Simulation summary

At the r2SCAN+rVV10 level, orthorhombic Ba2AuAs3 (Fmmm) shows an absorption of a small sphere in water (400 to 700 nm) of 13 μm²/μm³ and an absorption of a small sphere in water (700 to 1350 nm) of 4.4 μm²/μm³.

According to DFT (r2SCAN), monoclinic CsBaPdO3 (C2/m) has a hole mass (along b) of 2.4 m_e and a hole mass (along c) of 5.0 m_e.

According to DFT (r2SCAN), orthorhombic YPt2Al (Pnma) has a formation energy of -1.2 eV per atom.

According to hybrid DFT (HSE06), triclinic Rb2Sb4S7 (P-1) has a computed least direct gap of 2.77 eV, a computed band gap with spin-orbit coupling of 2.71 eV and a computed least direct gap with spin-orbit coupling of 2.71 eV.

At the r2SCAN+rVV10 level, monoclinic AgInCl5 (C2/c) shows a hole density of states mass of 10 m_e, an effective density of valence states at 300 K of 8.1e+20 per cm³ and a distance to the next valence band of its spin of 0.47 eV.

At the DFT (r2SCAN) level, monoclinic Ca5As4P4 (C2/m) shows a nearest neighbours (P–P) of 2.15 Å, a nearest neighbours (As–P) of 2.29 Å, a nearest neighbours (Ca–As) of 2.95 Å and a nearest neighbours (Ca–P) of 2.95 Å.

According to DFT (r2SCAN), tetragonal ordered Au3In0.5Ga0.5 (P4/mmm) has a bulk modulus of 130 GPa.

At the r2SCAN shifted to the HSE06 gap level, rhombohedral RbK2SbF6 (R3) shows an onset of direct absorption at 1 per μm of 5.90 eV, a computed onset above band gap of 0.01 eV, an onset of direct absorption at 10 per μm of 6.02 eV, a direct absorption at 589 nm of 0.00 per μm and an efficiency of an ideal solar cell 0.5 μm thick by direct absorption of 0.0 %.

At the DFT (r2SCAN) level, La2Fe2Ge2C (C2/m) shows an elastic constant (C11) of 182 GPa, an elastic constant (C12) of 35.5 GPa, an elastic constant (C13) of 32.1 GPa, an elastic constant (C22) of 187 GPa, an elastic constant (C23) of 67.2 GPa and an elastic constant (C33) of 128 GPa.

At the r2SCAN+rVV10 level, hexagonal InMo3Se3 (P6_3/m) shows a colour CIELAB (L*) of 75, a colour CIELAB (a*) of -2, a colour CIELAB (b*) of 2 and a colour CIELAB (C*) of 3.

According to r2SCAN+rVV10, Ni(SCN)2 (C2/m) has a mean Bader basin volume (Ni) of 9.9 Å³, a mean Bader basin volume (C) of 9.5 Å³, a mean Bader basin volume (N) of 17.0 Å³ and a mean Bader basin volume (S) of 23.3 Å³.

At the DFT (r2SCAN) level, cubic Tl2Ta2O7 (Fd-3m) shows a mean Bader charge (Tl) of 1.21 e, a mean Bader charge (Ta) of 3.05 e and a mean Bader charge (O) of -1.22 e.

At the DFT (r2SCAN) level, trigonal AgNpTiO6 (P-31c) shows a mean Bader charge (Ag) of 0.89 e, a mean Bader charge (Np) of 2.88 e, a mean Bader charge (Ti) of 2.29 e and a mean Bader charge (O) of -1.01 e.

According to r2SCAN+rVV10, tetragonal BaAuTeF (P4/nmm) has a density of 8.37 g/cm³.

At the DFT (r2SCAN) level, Ca3Pd4In2 (C2/m) shows a permittivity at 633 nm (ε1) of -4.7 and a permittivity at 633 nm (ε2) of 7.2.

At the hybrid DFT (HSE06) level, ZnInF6 (R-3) shows a computed band gap of 0.8 eV.

According to DFT (r2SCAN), orthorhombic Ca3AgGe3 (Cmcm) has a resistivity times mean free path along worst axis of 626 ×10⁻¹⁶ Ω m².

According to r2SCAN with spin–orbit coupling, orthorhombic Fe5RhPt4 (Pmmm) has a magnetic anisotropy constant of 0.38 MJ/m³ and a magnetic anisotropy energy of 0.065 meV per magnetic atom.

According to DFT (r2SCAN), cubic CaLaInGa (F-43m) has a volume of 28 Å³ per atom.

At the DFT (r2SCAN) level, hexagonal TaAu3 (P-6m2) shows a nearest neighbours (Ta–Au) of 2.84 Å and a nearest neighbours (Au–Au) of 2.94 Å.

At the hybrid DFT (HSE06) level, tetragonal Ca2YW2O8(AsO4) (I4_1/a) shows a computed band gap with spin-orbit coupling of 5.45 eV.

At the r2SCAN+rVV10 level, orthorhombic BiSF (Pnma) shows a hole density of states mass of 3.4 m_e, an effective density of valence states at 300 K of 1.6e+20 per cm³ and a distance to the next valence band of 0.00 eV.

According to DFT (r2SCAN), Na4PbPd3O8 (C2/m) has an electrons per atom (filled shells, Pb 6s) of 1.0, a band centre from the valence band top (filled shells, Pb 6s) of -7.58 eV, an electrons per atom (filled shells, Pb 6p) of 0.9, a band centre from the valence band top (filled shells, Pb 6p) of -4.36 eV, an electrons per atom (filled shells, Pd 4d) of 8.3 and a band centre from the valence band top (filled shells, Pd 4d) of -2.65 eV.

According to DFT (r2SCAN), orthorhombic V4PtGa (Cmc2_1) has a colour CIELAB (L*) of 81, a colour CIELAB (a*) of 2, a colour CIELAB (b*) of 1 and a colour CIELAB (C*) of 2.